DFT results

1L-GaSe on polar 1L-Al<sub>2</sub>Se<sub>3</sub> (α-In<sub>2</sub>Se<sub>3</sub> type), 1×1 GaSe on the octahedral side of a 1×1 polar layer, the latter strained to match with its dipole pointing away from the interface / rev-vdW-DF2 (remark: not checked against measurements) / V(top vacuum) − V(bottom vacuum) -1.719 V